First-principles data

1. hydroxylated (101) face of α-cristobalite SiO₂ with 4.9 OH nm⁻² present as single silanols, band of the symmetric Si-C stretch of CH3 bonded to Si (mixed with the symmetric Si-O stretch of O bonded to two Si; one mode per cell) at the reacting site before the step O-SiMe3* + Sn(NMe2)4 → O-Sn(NMe2)3* + SiMe3(NMe2) (earlier: SiMe3(NMe2) binds at O-H and loses NMe2 as HNMe2), 1.6 nm² per periodic cell: rev-vdW-DF2 (remark: such values missed their lab check in r2SCAN+rVV10; less sure, as it couples to atoms that were held) wave number (harmonic) 579 1/cm